Computed values

With an optimally tuned hybrid (PBE-based), we obtain for SrBi2O6 (P-31m) a tuned share of exact exchange at short range of 19.8 % and a spread of the Wannier function that it's tuned on of 0.96 Å².